Simulation summary

Q: What does r2SCAN give for Sn2CoZr6 (No. 189)?
A: The G is 58 GPa and the Young's modulus of elasticity is 149 GPa.

Task: estimate the r2SCAN result for GaCuLiSe3 (No. 9).
Answer: total magnetic moment per atom 0.00 μ_B/atom

Q: What does r2SCAN give for Ag4MnO2 (No. 166)?
A: The density is 8.57 g/cm³, the energy relative to the most stable decomposition products is 44 meV atom⁻¹, the cohesive energy (E_coh) is 3.73 eV per atom and the density of states at the Fermi energy is 0.32 per eV per atom.

Q: What does r2SCAN give for Sr2ClF3 (P-3m1)?
A: The r2SCAN-calculated ε_inf is 2.55.

Task: estimate the GW (G0W0 from r²SCAN) result for RhSc3O6 (No. 148) (start: r²SCAN).
Answer: calculated E_gap 3.82 eV

Task: estimate the r2SCAN result for Ti6Co8Ge3Si3 (P3m1).
Answer: density 6.66 g/cm³, energy relative to the most stable decomposition products 48 meV atom⁻¹ and cohesive energy (E_coh) 5.18 eV per atom

Task: estimate the r2SCAN result for SnMn (No. 194) (remark: the magnetic order is undecided).
Answer: total magnetic moment per atom 1.63 μ_B/atom

Task: estimate the r2SCAN result for Mo2HfN (No. 129).
Answer: density 11.59 g/cm³, cohesive energy (E_coh) 6.55 eV per atom and density of states at the Fermi energy 0.385 per eV per atom

Task: estimate the optB86b-vdW result for TlOCl (No. 166).
Answer: E_form -0.80 eV per atom

Q: What does PBEsol, quasi-harmonic to first order give for LiBO2 (No. 14)?
A: The αL (directional mean, 300 K, PBEsol) is 17.7 10⁻⁶/K, the Grüneisen γ (PBEsol, 300 K) is 0.60 and the isochoric thermal pressure coefficient at 300 K calculated with the PBEsol functional is 1.55 MPa/K.

Q: What does r2SCAN give for Ta3Ba2RbO10 (No. 123)?
A: The total magnetic moment per atom is 0.00 μ_B/atom.

Task: estimate the r2SCAN result for VTiSr2O6 (No. 123).
Answer: max. atomic moment 0.76 Bohr magnetons, spontaneous magnetization 0.10 T, absolute spin polarisation at the Fermi level 100 % and ferromagnetic stabilization energy relative to the lowest competing magnetic order 7 meV per magnetic atom

Task: estimate the r²SCAN+rVV10 result for ReClF4 (No. 8).
Answer: atomic volume 16.4 Å^3/atom

Q: What does r2SCAN give for CaO2 (No. 139)?
A: The density is 3.33 g/cm³, the energy relative to the most stable decomposition products is 76 meV atom⁻¹ and the cohesive energy (E_coh) is 4.67 eV per atom.
Experimentally, it has a density of 3.23 g/cm³.

Q: What does r2SCAN give for KZnH3 (Pm-3m)?
A: The E_form is -0.12 eV per atom.

Task: estimate the r²SCAN+rVV10 result for AlHSe (No. 187).
Answer: calculated Eg^dir 1.09 eV